First-principles data

Calculations on a sheet of NiO$_{8}$Cl$_{2}$ (ε$_{biax}$ = -0.5% in plane) with RPBE+U yield a net moment of 0.18 μB/atom.